DFT results

1. the reaction H2O* + I* → HI* + OH* on Co/Si-terminated CoSi(100): harmonic transition-state theory on r²SCAN+rVV10//rev-vdW-DF2 (remark: the same calculation in rev-vdW-DF2 missed its lab check on barriers; the energy of spin polarization is rev-vdW-DF2's; the slab's lower magnetic state isn't used) log10 of the reverse reaction rate per site in s⁻¹ at unit coverages and 300 °C 12.3
2. the reaction MoBr2* → MoBr* + Br* on Si-terminated tetragonal MoSi2(112) precovered with 12.1 O per nm², 1.24 nm² cell: harmonic transition-state theory on optB88-vdW//rev-vdW-DF2 (remark: the same calculation in rev-vdW-DF2 missed its lab check on clean surfaces' barriers; the surface itself rearranges; the layer rearranges into a higher form than its reference, and a lower one may exist; the layer has a lower arrangement that the search missed; the saddle has no imaginary mode on a rigid slab; may include a further rebuilding of the surface; the products may have a lower form, or attract) log10 of the reverse reaction rate per site in s⁻¹ at unit coverages and 300 °C 7.6
3. splitting of surface-bound SiI<sub>2</sub>N(C(CH<sub>3</sub>)(NCH<sub>3</sub>))(CH<sub>3</sub>) into surface-bound SiIN(C(CH<sub>3</sub>)(NCH<sub>3</sub>))(CH<sub>3</sub>) and one iodine adatom on the Ni-terminated (100) face of δ-phase Ni<sub>2</sub>Si (unit cell with b < a < c): harmonic transition-state theory on rev-vdW-DF2 (remark: this method missed its lab check on barriers; an adsorbate has partly split) log10 of the reverse reaction rate per site in s⁻¹ at unit coverages and 300 °C 2.2
4. bond scission in Ta(NH<sub>2</sub>)Br<sub>4</sub>* to give TaBr<sub>4</sub>* and NH<sub>2</sub>* on the N-terminated ε-TaN(10-11) slab: harmonic transition-state theory on rev-vdW-DF2 (remark: this method missed its lab check on barriers; only an estimate, as no saddle converged; a reactant or product has no intact minimum) log10 of the reverse reaction rate per site in s⁻¹ at unit coverages and 300 °C -3.2
5. dissociation step *SiI(CH<sub>3</sub>)<sub>3</sub> → *SiI(CH<sub>3</sub>)<sub>2</sub> + *CH<sub>3</sub> on the (111) facet of Cu: harmonic transition-state theory on RPBE//rev-vdW-DF2 (remark: an adsorbate has partly split; only an estimate, as no saddle converged) log10 of the reverse reaction rate per site in s⁻¹ at unit coverages and 300 °C 5.4
6. Hf(NH<sub>2</sub>)Cl<sub>2</sub>(a) → Hf(NH<sub>2</sub>)Cl(a) + Cl(a) on HfN(100)-Hf/N: harmonic transition-state theory on optB88-vdW//rev-vdW-DF2 (remark: the same calculation in rev-vdW-DF2 missed its lab check on barriers; the program warned about an electronic state) log10 of the reverse reaction rate per site in s⁻¹ at unit coverages and 300 °C 8.8
7. reaction of adsorbed HCl with adsorbed O to form adsorbed OH and adsorbed Cl on ruthenium (0001): harmonic transition-state theory on optB88-vdW//rev-vdW-DF2 (remark: the same calculation in rev-vdW-DF2 missed its lab check on barriers) log10 of the reverse reaction rate per site in s⁻¹ at unit coverages and 300 °C 3.8
8. the reaction Rh(Me-amd)(CO)2* → Rh(CO)2* + Me-amd* on Si-terminated MnP-type RhSi(011) (axes b < a < c), Me-amd: N,N'-dimethylacetamidinate: harmonic transition-state theory on rev-vdW-DF2 (remark: this method missed its lab check on barriers; a lower minimum than the products' lies just after the saddle; no saddle, as the path falls straight to the products) log10 of the reverse reaction rate per site in s⁻¹ at unit coverages and 300 °C 6.1